Calculated properties

[a collision-limit estimate on ωB97M(2)//PBE0-D3(BJ)] gas-phase reaction Mn(CF3)(CO)5 → Mn(CF3)(CO)4 + CO (remark: not checked against measurements): upper-bound log10 k(p→∞) at 200 °C, with k in s⁻¹ = -0.6, upper-bound log10 k(p→∞) at 300 °C, with k in s⁻¹ = 2.7, upper-bound log10 k(p→∞) at 400 °C, with k in s⁻¹ = 5.0
[transition-state theory on r²SCAN+rVV10] hydroxylated α-Al2O3(0001), with 15.3 bridging OH per nm², reaction O-H* + PCl3 → O-PCl2* + HCl (first ligand exchange), 1.37 nm² surface cell (remark: this method missed its lab check on barriers): log10 of the gas-surface reaction rate per available site (s⁻¹) at a reactant partial pressure of 1 Torr and 100 °C = -0.9, log10 of the gas-surface reaction rate per available site (s⁻¹) at a reactant partial pressure of 1 Torr and 200 °C = -0.4, log10 of the gas-surface reaction rate per available site (s⁻¹) at a reactant partial pressure of 1 Torr and 300 °C = -0.1, log10 of the gas-surface reaction rate per available site (s⁻¹) at a reactant partial pressure of 1 Torr and 400 °C = 0.2, log10(k/s⁻¹) from the adsorbed state at 100 °C = 3.4, log10(k/s⁻¹) from the adsorbed state at 200 °C = 5.4
[PBEsol ΔSCF on r²SCAN+rVV10 geometries] pristine (001) facet of m-HfO2, surface O atom (bonded to 2 Hf, and to Mo of the adsorbate; 0.5 Å above the adsorbate-free surface's top heavy atom) beside reacted MoF6 (split into F4Mo (on Hf and O) and 2 × F (on Hf)), adsorption density 0.95 nm⁻² (remark: its lab check passed, but had no case like this; the surface is metastable, as it has a lower form; other products may be lower; less sure, as electrons probably drifted into a level that the hole pulls down): binding energy Eb of the oxygen 1s level with respect to the vacuum level of the surface without adsorbates (calibrated to one measured line) = 537.92 eV, binding energy offset of the oxygen 1s photoemission peak from the substrate's own peak = 1.73 eV
[r²SCAN+rVV10] O vacancy near the interface of a SiO2 layer on the polar faces of Al0.25Ga0.75N, 1.1 Å into the amorphous SiO2 from interface 2, the N face, (000-1), of Al0.25Ga0.75N against SiO2, total charge 0, reaction: Si-Si + H2 → Si-H + H-Si (remark: one path at one site in one model; not checked against measurements): ΔEIS vs. neutral site + H2(g) = -0.11 eV, apparent activation energy relative to the separated neutral site and gas-phase H2 = 2.31 eV, energy of the reaction-path end point relative to the neutral site and H2 at infinite separation = 0.56 eV
[TASK on r²SCAN geometries] Se-site-doped ZnSe (F-43m) with 6.9×10²⁰ Sb atoms per cm³ (3.12% of that sublattice), without spin-orbit coupling, r2SCAN cell size and shape kept as before doping, periodically spaced neutral dopants, local point group -43m (remark: not checked against measurements; another form is close in energy, and other methods may prefer it; its carriers are neither clearly free nor bound): ΔEC on doping (host-core aligned) = 0.079 eV, CBM spectral weight = 97 %, proportion of the CBM wavefunction residing on Sb = 1.1 %, CB edge exchange splitting (minority spin minus majority spin) = 0.009 eV
[optB88-vdW//rev-vdW-DF2] the reaction HI* → H* + I* on Ir(111) precovered with 2.9 CH2CHCH2 per nm², 1.03 nm² cell (remark: the same calculation in rev-vdW-DF2 missed its lab check on clean surfaces' barriers; no saddle, as the path falls straight to the products): proposed-path peak energy vs. separately adsorbed products = 1.54 eV
[HSE06 hybrid DFT] ordered Hf0.5Zr0.5O2 [#7], F_O-Ti_Hf pair, polar orthorhombic phase, Hf and Zr in alternate (001) planes, charge -1, spin 1, on the O site with 2 Hf and 1 Zr at a mean 2.11 Å, about C1 symmetry, nucleus: Ti with 6 O at 2.16 to 2.40 Å and 1 F at 2.19 Å, part of the defect and with the most spin (remark: transition-metal guests' couplings missed their lab check; much of the isotropic part may be the PAW potential's error; the orbital term is left out, and may be large): ⁴⁷Ti isotropic hyperfine coupling constant = 42.6 MHz
[transition-state theory on r²SCAN+rVV10] a single Bi adatom at an A step (with a square microfacet) of Cu(111) (remark: this method missed its lab check on barriers): rate constant k(25 °C) per path for descent of the step by hopping = 27 s⁻¹, rate constant k(100 °C) per path for descent of the step by hopping = 3500 s⁻¹, rate constant k(250 °C) per path for descent of the step by hopping = 910000 s⁻¹, rate constant k(400 °C) per path for descent of the step by hopping = 2e+07 s⁻¹
[transition-state theory on HSE06//r²SCAN+rVV10 with r²SCAN+rVV10's prefactor] single Al adatom on one-layer MoTe2 (remark: the same calculation in r2SCAN+rVV10 missed its lab check on barriers): hop frequency per pathway in the easiest direction at 25 °C = 1.3e+08 s⁻¹, hop frequency per pathway in the easiest direction at 100 °C = 1.1e+09 s⁻¹, hop frequency per pathway in the easiest direction at 250 °C = 1.3e+10 s⁻¹, hop frequency per pathway in the easiest direction at 400 °C = 5e+10 s⁻¹
[r²SCAN on r²SCAN+rVV10 geometries] TiO2 in non-crystalline form, one N2 molecule, bottleneck of one cell, d(center–nearest atom) = 1.57 Å in the unperturbed host, guest–host d_min = 2.17 Å for N···O (remark: not checked against measurements; a learned potential made the glass; bonds of the glass change; the gas only turns or shifts at the saddle; the barrier is only a lower bound for its path; a lower path may be missing): activation energy for permeation, from the gas phase to the top of the easiest path through the glass = 4.70 eV, diffusion barrier (highest point on the lowest-barrier path through the glass, relative to the lowest-energy site) = 3.56 eV
[B3LYP-D4/C-PCM] intermediate in the aqueous oxidation of the Si-Ge bond of Si(OH)3-GeH3 (a cluster model of SiGe) by H2O2 with HF, 3 further explicit waters, etchant at 1 mol/L, its parts already together, multistep oxidation; at this point: adduct: distance between the central Si and the leaving Ge = 2.424 angstrom
[PBEsol ΔSCF on r²SCAN+rVV10 geometries] bare Al(111), C atom (bonded to 3 H and N; one of 6 alike) of intact adsorbed ZrCp(NMe2)3, coverage 0.91 per nm² (remark: its lab check passed, but had no case like this; partly dissociated, with a bond stretched by over 18%; the hole is probably overscreened in this small cell): binding energy of the C 1s photoemission line (zero at the Fermi level, calibrated using one measured line) = 285.72 eV